Simulation summary

Within transition-state theory on optB88-vdW//r2SCAN+rVV10 (no better than guessing on published processes), the initial uptake of RuO4 after the inhibitor butanal (100 Pa; a full layer wherever it stays) on Ru(0001) (clean) vs. a-SiO₂ (4.1 OH nm⁻²) (precursor partial pressure 10 Pa) (remark: r2SCAN+rVV10 missed its lab check on sticking probabilities; first steps on ideal surfaces, not a film's selectivity; one patch of a glass that a learned potential made; the limits are for a further step that takes 1 s or no time; the slab has a lower form; this approach missed its lab check on selectivity) is found to have a lower estimate of log10 of the relative uptake rate, Ru(0001) vs. SiO₂, at T = 150 °C of 10.1, a lower estimate of log10 of the relative uptake rate, Ru(0001) vs. SiO₂, at T = 250 °C of 8.8, a lower estimate of log10 of the relative uptake rate, Ru(0001) vs. SiO₂, at T = 350 °C of 7.4, an upper end of the range of log10(rate on Ru(0001) / rate on SiO₂) for uptake at 150 °C of 22.2, an upper end of the range of log10(rate on Ru(0001) / rate on SiO₂) for uptake at 250 °C of 20.9 and an upper end of the range of log10(rate on Ru(0001) / rate on SiO₂) for uptake at 350 °C of 19.5.